Computed values

amorphous SiO$_{2}$ surface with an OH density of 4.1 nm⁻², reaction C4H7O2* + H* → C3H8 + CO2* at a full inhibitor layer of butanoic acid (bound by nPrCOOH + OH* → C4H7O2* + H2O; 3.4 per nm²), 1.45 nm² periodic slab model | transition-state theory on r²SCAN+rVV10 (remark: this method missed its lab check on layers' densities and losses; a higher saddle may lie on the way; one patch of a glass that a learned potential made; the loss may only thin the layer; the slab has a lower form; with estimated vibrations) | log10 of the net turnover frequency in s⁻¹ at 150 °C, neglecting competing reactions: -28.6 | log10 of the net turnover frequency in s⁻¹ at 250 °C, neglecting competing reactions: -20.5 | log10 of the net turnover frequency in s⁻¹ at 350 °C, neglecting competing reactions: -15.1 | log10 of the net turnover frequency in s⁻¹ at 450 °C, neglecting competing reactions: -11.1